DFT-r2SCAN predicts that Ru on the Si site at the Σ11 (113)[1-10] symmetric tilt grain boundary of fluorite-structured CoSi2 (number of solute atoms per unit GB area = 1.07 nm⁻²) (remark: not checked against measurements) has a segregation energy at the most favorable site relative to the corresponding bulk CoSi2 site, negative if segregating of -1.00 eV.